DFT results

Task: estimate the PET-MAD-S 1.6 (machine-learned potential) result for La2Rh2Ag in P2/m, no. 10 ((001) biaxial strain, ε = +2.4%).
Answer: V/N 24.0 Å³/atom

Q: What does DFT-r2SCAN give for Sc2ZrZnN in P4/mmm?
A: The c-axis resistivity scaling figure of merit (ρ0λ) is 14.43 10⁻¹⁶ Ω m².

Q: What does DFT-r2SCAN give for chalcopyrite CuAlS2 in I-42d?
A: The cell parameter a is 5.295 Å, the unit cell dimension c is 10.48 Å, the theoretical density is 3.497 g/cc, the mean nearest-neighbour distance is 2.274 Å, the smallest first-neighbour distance of copper is 2.306 Å and the first-shell Cu bond distance (max.) is 2.306 Å.
In the lab, it shows a = 5.323, c = 10.44 Å (chalcopyrite, 298 K) and a density of 3.47 g/cm³ (chalcopyrite).

Q: What does MACE-MPA-0 (machine-learned potential) give for NbRuIrMo in Pmmm (remark: without LO-TO splitting)?
A: The highest optical phonon frequency at Γ is 195 cm^-1.